## hexagonal Ti5Si3 (space group P63/mcm), cobalt on the titanium site (Co_Ti), energetically preferred site among the inequivalent ones
r2SCAN results
magnetic moment of Co: 1.36 μB
relaxation volume: -7.8 Å³
shortest Co-Ti distance: 2.53 Å
shortest Co-Si distance: 2.55 Å

## cubic RuTi (space group Pm-3m), cobalt diffusion by exchange with a vacancy, on the Ru sublattice, in a pair with one Ru vacancy
RPBE on r²SCAN geometries results
magnetic moment of Co (in the lowest state): 0.0 μB

## WSi2 (space group I4/mmm), Co on W's site
optB86b-vdW on r²SCAN geometries results
magnetic moment of Co: 0.62 μB

## hexagonal TaSi2 (space group P6222), cobalt on the tantalum site (Co_Ta)
RPBE on r²SCAN geometries results
magnetic moment of Co: 0.0 μB

## orthorhombic TiSi2 (space group Fddd), cobalt on the silicon site (Co_Si)
PBEsol on r²SCAN geometries results
magnetic moment of Co: 0.68 μB

## hexagonal Ti (space group P63/mmc), cobalt diffusion by exchange with a vacancy, on the Ti sublattice, in a pair with one Ti vacancy
r2SCAN results
magnetic moment of Co (at the transition state): 1.59 μB
relaxation volume (at the transition state): -11.8 Å³
shortest Co-Ti distance (at the transition state): 2.31 Å

## hexagonal ZnO (space group P63mc), substitutional Co on the Zn site at the (11-20) prismatic stacking fault, R = 1/2[1-101], q = 0
r2SCAN results
magnetic moment of Co (on the site nearest the fault plane): 2.60 μB
magnetic moment of Co (far from the fault): 2.61 μB

## orthorhombic Mo2C (space group Pbcn), cobalt on the molybdenum site (Co_Mo)
optB86b-vdW on r²SCAN geometries results
magnetic moment of Co: 0.0 μB

## Si (space group Fd-3m), interstitial Co at the coherent twin boundary on (111), charge +1
r2SCAN results
magnetic moment of Co (on the lowest site in the fault): 1.62 μB
magnetic moment of Co (far from the fault): 1.61 μB

## hexagonal MoC (space group P-6m2), cobalt diffusion by exchange with a vacancy, on the Mo sublattice, in a pair with one Mo vacancy
RPBE on r²SCAN geometries results
magnetic moment of Co (at the transition state): 0.0 μB

## Ru (space group P63/mmc), Co migration by the vacancy mechanism, on Ru's site, paired with a vacancy of Ru
RPBE on r²SCAN geometries results
magnetic moment of Co (in the lowest state): 0.96 μB

## NiSi (space group Pnma), Co migration by the vacancy mechanism, on Ni's site, paired with a vacancy of Ni, axes b < a < c
PBEsol on r²SCAN geometries results
magnetic moment of Co (at the transition state): 0.0 μB

## trigonal Nb2N (space group P-31m), cobalt diffusion by exchange with a vacancy, on the Nb sublattice, in a pair with one Nb vacancy
RPBE on r²SCAN geometries results
magnetic moment of Co (in the lowest state): 1.07 μB

## Al3Sc (space group Pm-3m), Co migration by the vacancy mechanism, on Al's site, paired with a vacancy of Al
PBEsol on r²SCAN geometries results
magnetic moment of Co (at the transition state): 0.11 μB

## hexagonal Zr (space group P63/mmc), cobalt diffusion by exchange with a vacancy, on the Zr sublattice, in a pair with one Zr vacancy
r2SCAN results
magnetic moment of Co (in the lowest state): 1.70 μB
relaxation volume (in the lowest state): -22.4 Å³
shortest Co-Zr distance (in the lowest state): 2.81 Å

## Cu (space group Fm-3m), Co on Cu's site at the top of the slip by 1/2[1-10] on (110)
r2SCAN results
magnetic moment of Co (on the site nearest the fault plane): 1.84 μB
magnetic moment of Co (far from the fault): 1.83 μB